Computed values

| Compound | Space group | System | Theory | Result |
|---|---|---|---|---|
| (010) InGa2AlP4 surface | Cm | 9.8 Å thin film | HSE06@PBE | E_vac − E_VBM 5.86 eV |
| GeSi3C3Sn | P3m1 | neutral Ge vacancy, under -1.5% of biaxial strain in the (0001) plane (on the ordered crystal's own axes), 32-atom cell | DFT (PBEsol) | mean radial shift ⟨Δr⟩ of the defect's first neighbours (negative if inward) -0.402 angstrom; greatest distance moved by any host atom 0.459 angstrom |